r²SCAN gives Rb₂MgI₄ [I4/mmm] (fixed Cs₂MgI₄ cell) a calculated bandgap energy of 3.14 eV.